1. cubic TiC, type: zinc blende: r2SCAN relative energy of the sphalerite-type modification 669 meV per atom